With GGA-PBEsol, we obtain for AuAg3In2 (Pm) a cell volume per atom of 18 Å³/atom.
With GGA-PBE, we obtain for a thallium monoselenide(1 0 1) slab (#140) (film thickness 7.8 Å) a VBM depth below vacuum of 4.7 eV.
With rev-vdW-DF2, we obtain for Ta2Te2SeS (#156) a calculated electronic band gap of 0.0 eV.
With r2SCAN+D3(BJ), we obtain for YTaSe2S4 (#6) a ΔH_f of -1.2 eV atom⁻¹.
With PBE+D3(BJ), we obtain for a sheet of 3R-WS2 (R3m) (1 layer) a ΔH_f of -0.8 eV atom⁻¹.
Calculations on a two-dimensional (2D) nanosheet of BiSbTe3 (#10) (2-layer slab) with r2SCAN+D4 yield a VBM depth below vacuum of 5.0 eV.
Calculations on a gold dioxide(0 0 1) slab (#141) (film thickness 9.5 Å) with SevenNet-l3i5 (machine-learned potential) yield a surface energy γ of 1.2 J/m2.
With PET-OMat-S (machine-learned potential), we obtain for AgCu2Al3 (#5) a modulus of rigidity (Hill average) of 28.93 GPa, a Young's modulus (Voigt–Reuss–Hill average) of 79.17 GPa, a Voigt-Reuss-Hill Poisson ratio ν_VRH of 0.368, a polycrystalline P-wave velocity of 4.828 km/s, a transverse sound velocity v_t of the polycrystalline aggregate of 2.203 km/s and a Debye characteristic temperature from elastic data of 302.0 K.
Calculations on a marcasite iron ditelluride(0 1 0) slab (film thickness 18.5 Å) with r²SCAN (remark: doubtful: it includes the strain energy of another functional's geometry) yield a surface energy γ of 0.9 J/m2.
With GGA-PBE, we obtain for W2MoSi6 (C222) (remark: doubtful: it includes the strain energy of another functional's geometry) a ΔH_f of -0.3 eV atom⁻¹.
Calculations on a two-dimensional (2D) nanosheet of BiInSe3 (#160) (2-layer slab) with PBE+D3(BJ) yield a cleaving energy of 0.4 J/m2.
With SevenNet-0 (machine-learned potential), we obtain for a hexagonal close-packed yttrium(0001) slab (film thickness 8.4 Å) a surface energy γ of 0.5 J/m2.
With vdW-DF-cx, we obtain for a zinc-blende SiGe(1 1 0) slab (#216) (slab thickness 9.8 Å, H-passivated) a γ (relative to bulk and molecular H2) of 0.306 J/m2.
With GGA-PBEsol, we obtain for Ca2Zr2SO5 (#31) (remark: doubtful: it includes the strain energy of another functional's geometry) a ΔH_f of -3.1 eV atom⁻¹.
With GGA-PBEsol, we obtain for an alpha-molybdenum diboride(11-20) slab (#191) (film thickness 7.6 Å) a surface energy γ of 2.6 J/m2.
With r²SCAN, we obtain for a sheet of HfZrS3Te (Cm) (2 layers) (remark: doubtful: the gap is so narrow that the bands may be crossed or inverted) a calculated electronic band gap of 0.1 eV.